Computed values

* interstitial H near the interface of GeO2 on Ge(001), 7.7 Å into the Ge from interface 2, bonded to 2 Ge at charge +1, bonded to 1 Ge at charge -1: DFT-r2SCAN (remark: one site in one model; shallow levels aren't counted; its depth differs with its charge) stable charge state at the Ge VBM 1 e, most stable charge state for a Fermi level at the Ge conduction-band edge -1 e